First-principles data

crystal & space group & case & method & remark & result \\
\hline
wurtzite AlN & P63mc & Ga on Al's site next to O on N's site, charge 0, spin 1/2, about Cs symmetry, nucleus: Al with 4 N at 1.87 to 1.90 Å, 3.09 Å from the atom with the most spin, mean of 2 alike & HSE06 & this charge is never the stable one & e²qQ/h of ²⁷Al 2.00 MHz; asymmetry of the EFG tensor 0.29; spin density integrated over the atom's Voronoi cell 0.010 electrons; s contribution to the site's PAW-sphere spin magnetisation 0.002 electrons; net p-electron spin within the atom's projector augmented-wave sphere 0.002 electrons; d-orbital spin population in the atom's PAW sphere 0.002 electrons \\
clean GaP(001) with the (2×4) mixed-dimer reconstruction & - & reaction In(CH3)3(g) → In(CH3)2* + CH3* (dissociative adsorption; In(CH3)2 goes to the P atom and CH3 to the Ga atom) at the two atoms of one dimer (bare Ga and bare P), cell cross-section 2.36 nm² parallel to the surface & r2SCAN+rVV10 & - & ZPE correction to the adsorption energy of the unreacted adsorbed state 0.03 eV \\
solid Cu(C5H2F7N2)2 (C5H2F7N2 has SMILES N=C(C(F)=C([NH-])C(F)(F)F)C(F)(F)F) & - & molecular crystal, space group P-1, 4 formula units per primitive cell & rev-vdW-DF2 & this method missed its lab check on differences between like compounds; melting and decomposition are ignored; this method overstates metal-organics' vapor pressures, on average over tenfold; this functional's sublimation energies depend on the pseudopotentials & log10 of the vapor pressure in Pa at 25 °C -2.2; log10 of the vapor pressure in Pa at 50 °C -0.7; log10 of the vapor pressure in Pa at 100 °C 1.8; log10 of the vapor pressure in Pa at 150 °C 3.6; sublimation temperature at 1 Torr vapor pressure 382 K \\
cluster of 2 Mg atoms on the bare GaAs(110) surface & - & most stable configuration found, no reaction with the surface & r2SCAN+rVV10 & this method missed its lab check & energy gain per atom on clustering of isolated adatoms (positive if clustering is favourable) -0.17 eV; adatom detachment energy (one atom, final state an isolated adatom) -0.34 eV; energy per atom relative to the bulk metal 0.35 eV; mean adsorption energy per atom relative to free atoms (positive = exothermic) 1.46 eV \\
Cr-doped (101̄1)[12̄10] symmetric tilt GB in hcp Ru & - & areal solute density 1/0.66 nm⁻² & PBEsol & the same calculation in r2SCAN missed its lab check & energy change on moving the solute from a substitutional site in bulk Ru to the most stable segregation site -0.30 eV \\
substitutional Se at the N dangling-bond site (two Si neighbours) close to the Si₃N₄/GaN polar-face interfaces & - & a-Si₃N₄/GaN(0001̄) N-face, interface 2, 2.5 Å into the a-Si₃N₄ & TASK & one site in one model; shallow levels aren't counted & equilibrium charge state with E_F = E_VBM of GaN 2 e; favored charge state under n-type-limit conditions, E_F = E_C of GaN 0.00 e \\
tetragonal Nb₄N₃ & I4/mmm, #139 & vanadium diffusion by exchange with a vacancy, Nb-site substitutional–vacancy pair, vacancy also on the Nb site & optB86b-vdW on r2SCAN geometries & the same calculation in r2SCAN missed its lab check & extrinsic diffusion activation energy (fixed vacancy concentration) 3.12 eV \\
Si DB backed by three Si atoms near the Si(001)/Al₂O₃ interface & - & 0.5 Å into the Si from interface 2, the lower (001) face of Si against Al2O3, total charge 0, reaction: Si-H + H2O → Si-OH + H2 & HISS & one path at one site in one model; not checked against measurements & ΔE_TS relative to a lone neutral passivated DB and H₂O gas 1.83 eV; energy of the final configuration relative to an isolated uncharged passivated centre and one H₂O molecule in vacuum -0.51 eV \\
an intermediate of the gas-phase oxidative addition W(CO)5 + GeH4 → WH(GeH3)(CO)5 & - & singlet, with both the old and the new bonds & ωB97M-V//ωB97X-D3(BJ) & not checked against measurements & H(298 K) − ΣH(free reactants, 298 K) -96.3 kJ/mol \\
ordered Hf₀.₅Zr₀.₅O₂ & Pc, #7 & Si_Hf-Ta_Hf associate, polar orthorhombic phase, Hf and Zr in alternate (001) planes, charge +1, atom: Si with 4 O at 1.65 to 1.70 Å, part of the defect & PBEsol ΔSCF on r2SCAN geometries & such values missed their lab check; the frozen core may make Si's shifts 10 to 20% too large & Si 2p core-level shift with respect to Si_Hf in the 0 charge state -0.05 eV \\
elementary step AlH(CH₃)₂* + Ti(CH₃)Cl₃* → AlH(CH₃)₂Cl* + Ti(CH₃)Cl₂* on Al-terminated Al₃Ti(110) & - & - & RPBE//rev-vdW-DF2 & - & activation energy relative to the separately adsorbed reactants 0.63 eV \\
orthorhombic Hf0.5Zr0.5O2(100) on amorphous Al2O3 & - & added O atom (bonded to 3 Al at 1.76 to 1.86 Å; 3.4 Å into the amorphous Al2O3 from the interface) at interstitial O (charge -2; 3.4 Å into the amorphous Al2O3 from the interface) in a stack & HSE06 ΔSCF & atoms' shifts narrowly missed their lab check; one small model of the interface; the alloy is an ordered stand-in; includes a wider rearrangement of the stack; a lower structure may be missing; includes this model's interface dipole & chemical shift of the O 1s line relative to its mean in defect-free orthorhombic Hf₀.₅Zr₀.₅O₂ -0.41 eV \\
hexagonal lanthanum oxide & - & La-site vanadium, net magnetization 2 μB (q = 0), 3 μB (q = -1) & HSE06 & - & generalised configuration coordinate offset ΔQ between the 0 and -1 charge states 6.19 amu^½ Å; largest atomic displacement between the 0 and -1 charge states 0.80 Å \\
amorphous mixed oxide of indium, gallium and zinc in the atomic proportions 5:1:6 & - & O atom (neighbours Zn at 1.94 Å (which has 4 O), Zn at 1.96 Å (4 O), In at 2.10 Å (6 O); 3.28 Å from the defect) at an O vacancy holding one H (charge 0; as H on metal; the missing O was bonded to 2 In and 2 Zn; nearest metals In at 1.7 Å, In at 2.1 Å, Zn at 2.5 Å, Zn at 2.7 Å and Zn at 2.9 Å) & LAK on r2SCAN geometries & a learned potential made the glass; it may ionize in a larger cell; this form is never the stable one in HSE06 & atomic s spin population ρ_s in the PAW sphere 0.004 electrons; α minus β p-electron population in the atom's PAW sphere 0.042 electrons \\
baddeleyite-type hafnium oxide & - & Mg_Hf-Hᵢ associate, total spin moment of 1 μB in the -2 charge state and 0 μB in the -3 charge state, with a metastable structure in the -2 charge state & DD-r2SCAN & one charge is never the lowest (negative U); the pair isn't bound at some charges; one vibration describes it poorly; such values missed their lab check & Huang–Rhys factor S for relaxation in charge state -2 from the geometry of charge state -3 22; effective phonon energy at charge -2, -2/-3 configuration coordinate 89 meV; Huang–Rhys factor S for relaxation in charge state -3 from the geometry of charge state -2 67; effective phonon energy at charge -3, -2/-3 configuration coordinate 48 meV \\
reaction Mo((CH3)3CN)2(N(CH3)2)2* → Mo((CH3)3CN)(N(CH3)2)2* + (CH3)3CN* on Si-terminated tetragonal MoSi2(112) precovered with 19.4 Mo per nm² & - & 1.65 nm² of surface per periodic cell & harmonic transition-state theory on optB88-vdW//rev-vdW-DF2 & the same calculation in rev-vdW-DF2 missed its lab check on clean surfaces' barriers; an adsorbed state may be short-lived; only an estimate, as no saddle converged; may be too fast, as any rise to the separated fragments isn't counted & base-10 logarithm of the forward reaction rate constant in s⁻¹ at 200 °C 11.3; base-10 logarithm of the forward reaction rate constant in s⁻¹ at 300 °C 11.8; base-10 logarithm of the forward reaction rate constant in s⁻¹ at 400 °C 12.2 \\
initially clean Cu(111) with 6.1 H atoms added per nm² & - & recoil ejection of CuH from the surface, whole-group outward normal kick of CuH (shared ligands counted), surface bonds 9 Cu-Cu + 1 Cu-H + 2 H-Cu, Cu depth 0.94 Å below the highest atom, 0.66 nm² cell at 0 K & r²SCAN & - & mean Bader charge on the bonded Cu neighbors before the kick 0.05 e; mean Bader charge on the bonded H neighbors before the kick -0.27 e \\
cubic yttrium oxide & - & N_O-Si_Y associate, charge -1, spin 1/2, on the Y site with 6 O at a mean 2.28 Å, about C1 symmetry, nucleus: O with 4 Y at 2.23 to 2.30 Å, 4.26 Å from the atom with the most spin & HSE06 & this charge is never the stable one & net p-electron spin within the atom's projector augmented-wave sphere 0.013 electrons \\
β-gallium oxide & C2/m, #12 & Ca_Ga-Hf_Ga associate, charge +1, spin 1/2, on the Ga site with 6 O at a mean 2.00 Å and the Ga site with 6 O at a mean 2.00 Å, about C1 symmetry, nucleus: O with 3 Ga at 1.86 to 1.95 Å, 2.75 Å from the atom with the most spin & r2SCAN on HSE06 geometries & in a test radical the isotropic part was over 25% off the all-electron value & ¹⁷O Fermi contact term -10.4 MHz; anisotropic ¹⁷O hyperfine coupling constant b (A∥ = a + 2b) -10.7 MHz \\
gaseous HfCl3(acac) & - & name: (acetylacetonato)trichlorohafnium & binary-encounter-Bethe (BEB) theory on G0W0 levels//ωB97X-D3(BJ) & not checked against measurements & total electron-impact ionization cross section at 12 eV 0.679 Å²; total electron-impact ionization cross section at 15 eV 4.07 Å²; total electron-impact ionization cross section at 20 eV 10.6 Å²; total electron-impact ionization cross section at 30 eV 20.0 Å²; total electron-impact ionization cross section at 50 eV 27.7 Å²; total electron-impact ionization cross section at 70 eV 29.4 Å² \\
amorphous mixed oxide of indium, gallium and zinc in the atomic proportions 2:1:3 & - & O atom (bonded to 1 In and 3 Zn; 3.38 Å from the defect) at an O vacancy holding one H (charge -1; as H on metal; the missing O was bonded to 2 In and 2 Zn; nearest metals Zn at 1.7 Å, In at 1.8 Å, Zn at 2.0 Å, In at 2.4 Å and In at 3.5 Å) & r²SCAN & such values missed their lab check; a learned potential made the glass; it may ionize in a larger cell; metals trap two of the electrons, and in HSE06 such forms are almost never as stable as charge +1; the sign means little, as η is near 1 & ¹⁷O quadrupole coupling constant (C_Q) -2.73 MHz; asymmetry η_Q of the quadrupole coupling tensor 0.98 \\
breakdown of Al(CH₃)₃* into Al(CH₃)₂* and CH₃* on an Mo(110) surface carrying a preadsorbed O layer of 6.2 atoms per nm² & - & 1.12 nm² of surface per periodic cell & harmonic transition-state theory on rev-vdW-DF2 & this method missed its lab check on clean surfaces' barriers; an adsorbed state may be short-lived; may be too fast, as any rise to the separated fragments isn't counted & base-10 logarithm of the forward reaction rate constant in s⁻¹ at 200 °C 12.5; base-10 logarithm of the forward reaction rate constant in s⁻¹ at 300 °C 12.5; base-10 logarithm of the forward reaction rate constant in s⁻¹ at 400 °C 12.6 \\
ferroelectric orthorhombic (Pca2_1) Hf₀.₅Zr₀.₅O₂(001) sandwiched between short-circuited Ni(001) electrodes & - & film thickness 10 cation planes, chemically ordered alloy, face-centered cubic nickel strained in-plane to match the film, atomically sharp interfaces, single-domain state, P measured from cubic fluorite & r2SCAN+rVV10 & the same calculation in HSE06 missed its lab check & electron injection barrier at the electrode from which the polarization points away 1.94 eV; Schottky barrier for electrons Φ_Bn (P toward the contact) 2.41 eV; hole barrier height for polarization directed away from the interface 2.66 eV; hole barrier Φ_h at the interface with positive bound polarization charge 2.19 eV \\
TiO₂-ended tetragonal SrTiO₃(001) after HCl adsorption at 2.5 per nm² on the bare surface & - & simulation cell with a 1.21 nm² cross-section parallel to the surface & r2SCAN+rVV10 & from a provisional projection & mean ICOHP in the starting surface of the titanium–oxygen back bonds that remain intact, surface Ti subsequently bonded to 1 added Cl -4.84 eV; mean ICOHP per intact Ti–O back bond in the modified surface, surface Ti carrying 1 added Cl -4.03 eV \\